Calculated properties

With r2SCAN ΔSCF on r2SCAN+rVV10 geometries, we obtain for a surface O atom (bonded to H and 3 Cu; 0.1 Å below the adsorbate-free surface's top heavy atom) beside reacted HCl (split into Cl (on Cu) and H (on O)) on bare, unpassivated (111) Cu₂O (surface coverage 0.81 nm⁻²) (remark: its lab check passed, but had no case like this; another termination may be more stable; the surface is metastable, as it has a lower form; includes a rearrangement of the slab; other products may be lower) an O 1s binding energy (referenced to the vacuum level of the adsorbate-free surface, calibrated to one measured line) of 537.93 eV, an O 1s core-level shift with respect to the substrate line of 2.20 eV, an initial-state term of ΔEB(O 1s) relative to the substrate line of 1.05 eV and a ΔBE_final(O 1s) vs. substrate peak of 1.15 eV.
With vdW-DF2, we obtain for AlMeCl2 adsorbed on bare NiSi(010), in the setting Pnma, whose b is the shortest axis (coverage 0.89 per nm², reacted: split into AlCl2 (on Ni and Si) and CH3 (on Si), 1 Al-C bond opened) (remark: not checked against measurements; the thin slab distorts; counts from the monomer, though the vapour can be largely dimers; the surface is metastable, as it has a lower form; other products may be lower) a reaction energy for chemisorption from the gas, with reaction at the surface (negative = exothermic) of -1.47 eV.
With DFT-r2SCAN, we obtain for an O atom (bonded to 1 In, 1 Ga and 1 Zn at 1.81 to 2.12 Å) in amorphous In-Ga-Zn-O (In:Ga:Zn = 5:1:3) (defect-free, melt-quenched sample 3) (remark: such values missed their lab check; a learned potential made the glass) a ¹⁷O quadrupole coupling C_Q (eQV_zz/h) of 5.29 MHz and an EFG tensor asymmetry of 0.50.
With B2GP-PLYP-D3(BJ)//ωB97X-D3(BJ), we obtain for the electron-impact fragmentation of WH₂Cl₂ gas into the cation WH₂Cl⁺ and the atomic anion Cl⁻ (remark: not checked against measurements) a thermochemical threshold at 0 K of 9.38 eV.
Calculations on yttrium–titanium co-doped tetragonal Hf₀.₅Zr₀.₅O₂ (P42/nmc), on 6.25% and 3.12% of cation sites respectively, with 1.56% of O sites vacant as compensation (relaxed lattice parameters and positions (zero stress), one Zr₁₅Hf₁₄Y₂TiO₆₃ SQS, no configurational averaging) with r2SCAN+rVV10 (remark: not checked against measurements) yield a shortest cell edge in the pseudocubic setting of 5.081 Å, a middle pseudocubic lattice parameter of 5.082 Å and a longest cell edge in the pseudocubic setting of 5.159 Å.
With r2SCAN+rVV10, we obtain for zinc blende Al0.75Sc0.25N with Mg on 18.8% of the cation sites and compensating vacancies on 6.25% of the N sites (stress-free, one quasi-random Al27Sc12Mg9N45 cell) an effective coordination of Al atoms of 3.8, a mean bond length of aluminum atoms of 1.898 Å, an effective coordination of Sc atoms of 3.9, a mean bond length of scandium atoms of 2.072 Å, an effective coordination of Mg atoms of 3.2 and a mean bond length of magnesium atoms of 2.018 Å.
With r2SCAN+rVV10, we obtain for the reaction Hf(NMe2)4 → C8H23HfN4* + H* (by C-H scission; Hf(NMe2)4 = tetrakis(dimethylamido)hafnium) at a full inhibitor layer of (dimethylamino)trimethylsilane (bound by SiMe3(NMe2) → SiC5H14N* + ½ H2; 1.8 per nm²) on Pt(111) (clean surface) (1.67 nm² surface unit cell) (remark: not checked against measurements; from a constrained structure, not a true saddle) an energy of the transition state with respect to the separated reactants of -0.17 eV, an energy barrier with respect to the adsorbed state of 0.62 eV and a ΔETS, inhibited minus uninhibited surface, each at its best site of 3.35 eV.
Calculations on the exchange reaction SiHCl₃(g) + SiH₂I₂(g) → SiHCl₂I(g) + SiH₂ClI(g) with ωB97M-V//ωB97X-D3(BJ) yield an Eckart tunneling correction factor for the highest transition state at 100 °C of 1, an Eckart tunneling correction factor for the highest transition state at 200 °C of 1, an Eckart tunneling correction factor for the highest transition state at 300 °C of 1 and an Eckart tunneling correction factor for the highest transition state at 400 °C of 1.
With DFT-r2SCAN, we obtain for an O atom (bonded to 1 Ga and 2 Zn; to 1 In, 1 Ga and 2 Zn without the defect; 2.52 Å from the defect) at an O vacancy (charge +2; the missing O was bonded to 1 Ga and 2 Zn; nearest metals Zn at 2.2 Å, Zn at 2.4 Å, Ga at 2.5 Å, Ga at 2.7 Å and Ga at 2.7 Å) in amorphous InGaZnO4 (cooled at 270 K/ps) (remark: not checked against measurements; a learned potential made the glass; includes a lasting rearrangement of the glass; without the cell's charged background, about 0.2 eV higher per unit of positive charge; with the core hole its sign may differ) an initial-state O 1s core-level shift (CLS) from the mean O binding energy in the defect-free film of 0.22 eV and an O 1s binding energy shift without final-state effects, relative to the same atom in the absence of the defect of 0.11 eV.
Calculations on gaseous SiH2ClI (name: chloroiodosilane) with PBE0-D3(BJ)//ωB97X-D3(BJ) (remark: not checked against measurements) yield an AEA of 0.89 eV and a vertical electron detachment energy of the anion of 2.57 eV.
With PBE0-D3(BJ)//ωB97X-D3(BJ), we obtain for dissociative ionization of gaseous GeH₃I into GeH₃ + I⁺ + 2 e⁻ by electron impact (remark: not checked against measurements) a thermochemical threshold at 0 K of 13.22 eV.
Calculations on a free-standing (001) film of 6 cation layers cut from tetragonal (P42/nmc) Hf0.5Zr0.5O2 (indexed on a 3.6 × 3.6 × 5.2 Å cell, Hf and Zr in alternate planes, 1×2 cell, bare) with PBEsol on r2SCAN+rVV10 geometries (remark: not checked against measurements) yield an E(parent bulk) − E(monoclinic P21/c bulk) of 106.7 meV per cation.
Calculations on gadolinium-doped Hf₀.₅Zr₀.₅O₂, antipolar orthorhombic phase (Pbca), 18.8% of cation sites doped, 4.69% of oxygen sites vacant as compensation (relaxed lattice parameters and positions (zero stress), one Hf₁₃Zr₁₃Gd₆O₆₁ SQS, no configurational averaging) with HSE06 on r2SCAN+rVV10 geometries (remark: not checked against measurements; the antipolar phase is strongly distorted; a more distorted form of the stress-free antipolar phase is lower; 4f levels left out) yield a calculated bandgap energy (counting any defect levels) of 5.36 eV.
Calculations on the surface reaction PF₃* → PF₂* + F* on the Si-terminated IrSi(011) surface (axes b < a < c) with r2SCAN+rVV10//rev-vdW-DF2 (remark: the same calculation in rev-vdW-DF2 missed its lab check) yield an activation energy from the adsorbed reactant of 0.43 eV and a TS energy vs. gas-phase reactant of -1.26 eV.
Calculations on EtOH adsorbed on hydroxylated monoclinic HfO2(-111), with 2.3 terminal OH and 2.3 bridging OH per nm² (associative (non-dissociative) adsorption at 0.76 nm⁻²) with r2SCAN+rVV10 yield a shortest bond length between an O atom of the adsorbate and an Hf atom of the surface of 2.28 Å, a shortest hydrogen bond (O-H···O), adsorbate H to acceptor of 1.64 Å, a largest-magnitude change in O-H bond length on adsorption (signed) of 0.045 Å and a largest-magnitude change in C-O bond length on adsorption (signed) of 0.017 Å.
Calculations on polar orthorhombic (Pca21) HfO2 with B on 12.5% of the cation sites and compensating vacancies on 3.12% of the O sites (stress-free, one quasi-random Hf28B4O62 cell, single domain, axis 1 the long one and 3 along the polarization as counted from fluorite) with DFT-r2SCAN (remark: not checked against measurements) yield a C44 of 66 GPa, a C55 of 61 GPa and a C66 of 71 GPa.